Crystal, Symmetry, Case, Theory, Result
Al1 Ga1 Sb2, No. 21, "neutral Sb-on-Ga antisite (site 1 of 2), 24-atom host supercell, chemical potentials taken from the elemental phases", PBEsol, formation energy 1.68 eV
Au3 Pt1 (11-20) surface, No. 166, 4.3 Å thick, PBEsol, surface energy 1.60 J/m2
ZrTi5C6, C2/m, -, PBEsol, volume 10.4 Å³/atom
Ba2 O4 V1, No. 69, -, vdW-DF, density of states within about 0.4 eV of the Fermi level 0.408 states/eV per atom; spin polarisation near the Fermi level 87.07 %